Simulation summary

compound; space group; functional; result; experimental value
Al6WO12; P-1, #2; HSE06; "calculated Eg^SOC 3.54 eV; density 4.77 g/cc; energy relative to competing phases 50 meV per atom"; -
LiCr2Te4; C2/m; r2SCAN; compression modulus 32 GPa; -
HfAs2S2; R-3m, #166; r2SCAN+rVV10; energy relative to competing phases 7 meV per atom; -
NiO2; Pnnm, #58; r2SCAN+U; E_form -0.79 eV/atom; -
Ni14O15; I4/m, #87; r2SCAN; net magnetic moment μ 0.00 μB per atom; -
Lu3SiSe2; P-3m1; r2SCAN; net magnetic moment μ 0.00 μB per atom; -
YInSe3; R3m, #160; evGW0; calculated bandgap energy 1.97 eV; -
V2GaB; P6_3/mmc, #194; PBEsol; "shear modulus G 110 GPa; Young's modulus 273 GPa"; -
In2WN4; Fd-3m; r2SCAN; "shear modulus G 93 GPa; Young's modulus 242 GPa"; -
HBO2; Pna21; r2SCAN, for one domain at 0 K; abs(d33) 19.2 pC/N; -
HgGa2Se2; R-3m, #166; r2SCAN+rVV10; "shear modulus G 14 GPa; Young's modulus 36 GPa"; -
MgAs4; P2_1/c, #14; r2SCAN; "density 4.59 g/cc; E_coh 2.94 eV/atom"; MgAs4 (P41212): density 4.62 g/cm³